When Pb2CdSeTe2 [P-3m1] is calculated with HSE06, the theoretical largest E_g near the Fermi energy is 0.603 eV and the theoretical HOMO-LUMO gap is 0.603 eV.
We ran TASK on gamma-trigermanium tetranitride [Fd-3m, No. 227] and found that its theoretical largest E_g near the Fermi energy is 3.321 eV and its theoretical HOMO-LUMO gap is 3.321 eV.
We ran DD-PBE0 on RbTe [Pbam] and found that its theoretical largest E_g near the Fermi energy is 1.946 eV and its theoretical HOMO-LUMO gap is 1.946 eV.
We ran r2SCANh on the point defect S_O (site 1 of 3) in orthorhombic tungstia (WO3) [Pbcm, No. 57] (1 out of 24) and found that its theoretical largest E_g near the Fermi energy is 1.708 eV and its theoretical HOMO-LUMO gap is 1.708 eV. In the lab, WO3 (P21/c) shows a band gap of 2.8 eV (n-type).